formula	space group	theory	volume [Å³/atom]
Bi2ZrLu	P-3m1	r2SCAN+rVV10	28.3
Ni5MgP2	Immm	r2SCAN meta-GGA	12.1
PdBa4Se3	Pm-3m	r2SCAN+rVV10	35.5
TlGeTa2Te2	P63/mmc	r2SCAN+rVV10	25.1